First-principles data

According to harmonic transition-state theory on RPBE//rev-vdW-DF2, the reaction MoCp2Cl2* + Zn* → MoCp2Cl* + ZnCl* on Mo(110) (remark: the barrier may be far too high, as the path may not begin at the reactant's lowest pose; DFT didn't follow the whole path) has a log10 of the forward rate constant in s⁻¹ (200 °C, per site at unit coverages) of -0.8, a log10 of the forward rate constant in s⁻¹ (300 °C, per site at unit coverages) of 1.6 and a log10 of the forward rate constant in s⁻¹ (400 °C, per site at unit coverages) of 3.4. At the r2SCAN+rVV10 level, a gain peak (mostly the Si-H stretch of SiH bonded to three Si) in the infrared difference spectrum (after less before, reacting groups only, field normal to the surface, 20 cm-1 line width) of the step O-H* + O-MoO2Cl* → (O)2MoO2* + HCl (earlier: MoO2Cl2 binds at O-H and loses Cl as HCl) on Si(100)-(2×1) with coadsorbed OH and H (one pair per dimer, all OH along one edge of the dimer row) (1.2 nm² cell) (remark: not checked against measurements; the product may have lower forms) shows an infrared intensity gained (per cell, as that of one line of the same height) of 19 km/mol.